First-principles data

Within LAK on r2SCAN geometries, a Zn atom (neighbours O at 1.92, 1.93, 1.98 and 2.16 Å; nearest metal Ga at 2.86 Å; 5.1 Å from the defect) at an O vacancy (charge +1; the missing O was bonded to 1 Ga and 3 Zn; nearest metals Ga at 1.6 Å, Zn at 2.3 Å, Zn at 2.4 Å, Zn at 2.5 Å and Ga at 3.5 Å) in amorphous Ga-Zn oxide (Ga:Zn = 1:2) (remark: not checked against measurements; a learned potential made the glass; the isotropic part lacks core polarization; this form is never the stable one in HSE06) is found to have an isotropic ⁶⁷Zn hyperfine coupling constant of 9.1 MHz, a smallest-magnitude principal component of the zinc-67 hyperfine interaction of 8.0 MHz, a ⁶⁷Zn HFC tensor principal value of intermediate magnitude of 8.7 MHz and a ⁶⁷Zn hyperfine tensor eigenvalue of greatest magnitude of 10.7 MHz. Within HSE06 on r2SCAN geometries, a Zn atom (neighbours O at 1.89, 1.92, 1.99 and 2.14 Å; nearest metal Zn at 2.73 Å; 2.5 Å from the defect) at an O vacancy holding two H (charge +1; as two H on metals; the missing O was bonded to 1 In and 3 Zn; nearest metals Zn at 1.8 Å, In at 2.0 Å, Zn at 2.1 Å, Zn at 3.0 Å and Zn at 3.1 Å) in low-density amorphous InGaZnO4 (4.75 g/cm³) (remark: a learned potential made the glass; the structure isn't a minimum in HSE06; the isotropic part lacks core polarization; this form is never the stable one in HSE06) is found to have an isotropic ⁶⁷Zn hyperfine coupling constant of -9.3 MHz, a smallest-magnitude principal component of the zinc-67 hyperfine interaction of -8.4 MHz, a ⁶⁷Zn HFC tensor principal value of intermediate magnitude of -9.2 MHz and a ⁶⁷Zn hyperfine tensor eigenvalue of greatest magnitude of -10.2 MHz. A Zn atom (neighbours O at 1.78, 1.81 and 2.46 Å; nearest metal Zn at 2.83 Å; 2.32 Å from the defect) at an O vacancy (charge +1; the missing O was bonded to 1 Ga and 2 Zn; nearest metals Ga at 1.7 Å, Zn at 1.9 Å, Zn at 2.3 Å, Zn at 3.3 Å and Zn at 3.6 Å) in gallium zinc oxide (amorphous, 1 Ga per 5 Zn) was studied in DFT-r2SCAN (remark: not checked against measurements; a learned potential made the glass; the structure isn't a minimum in HSE06; the isotropic part lacks core polarization; this form is never the stable one in HSE06), where its isotropic ⁶⁷Zn hyperfine coupling constant equals -17.6 MHz, its smallest-magnitude principal component of the zinc-67 hyperfine interaction equals -15.7 MHz, its ⁶⁷Zn HFC tensor principal value of intermediate magnitude equals -16.5 MHz and its ⁶⁷Zn hyperfine tensor eigenvalue of greatest magnitude equals -20.5 MHz. A Zn atom (neighbours O at 1.94, 1.96, 1.99 and 2.03 Å; H at 1.81 Å; nearest metal Zn at 2.84 Å; 1.81 Å from the defect) at interstitial H (charge 0; as H on metal; nearest metals Zn at 1.8 Å, Zn at 2.4 Å, Ga at 2.7 Å, Ga at 2.8 Å and In at 3.3 Å) in amorphous In-Ga-Zn oxide (In:Ga:Zn = 1:3:6) was studied in DFT-r2SCAN (remark: a learned potential made the glass; the structure isn't a minimum in HSE06; the isotropic part lacks core polarization; this form is never the stable one in HSE06), where its isotropic ⁶⁷Zn hyperfine coupling constant equals -52.6 MHz, its smallest-magnitude principal component of the zinc-67 hyperfine interaction equals -39.6 MHz, its ⁶⁷Zn HFC tensor principal value of intermediate magnitude equals -49.0 MHz and its ⁶⁷Zn hyperfine tensor eigenvalue of greatest magnitude equals -69.1 MHz. Within HSE06 on r2SCAN geometries, a Zn atom (neighbours O at 1.93, 1.98, 1.99 and 2.04 Å; nearest metal Zn at 3.17 Å; 2.86 Å from the defect) at interstitial H (charge 0; as H on metal; nearest metals Zn at 1.7 Å, Zn at 2.4 Å, Ga at 2.6 Å, Zn at 2.9 Å and Ga at 3.0 Å) in gallium zinc oxide (amorphous, 1 Ga per 1 Zn) (remark: a learned potential made the glass; the isotropic part lacks core polarization; this form is never the stable one in HSE06) is found to have an isotropic ⁶⁷Zn hyperfine coupling constant of -3.9 MHz, a smallest-magnitude principal component of the zinc-67 hyperfine interaction of -3.8 MHz, a ⁶⁷Zn HFC tensor principal value of intermediate magnitude of -4.0 MHz and a ⁶⁷Zn hyperfine tensor eigenvalue of greatest magnitude of -4.0 MHz.